{"compound": "interstitial H2O (molecular or as 2 OH) in low-density amorphous InGaZnO4 (ρ = 5.53 g/cm³)", "system": "at a site beside a void where it rests at charge 0 as two hydroxyls, with O bonded to Ga at 1.97 Å, Zn at 2.01 Å, and O bonded to Ga at 1.90 Å, Ga at 1.91 Å", "method": "r²SCAN", "remark": "a learned potential made the glass; not checked against measurements, and a related check on crystals missed; one site in one model; includes a lasting rearrangement of the glass", "reaction energy for dissociation of the molecule into two hydroxyls [eV]": -0.39}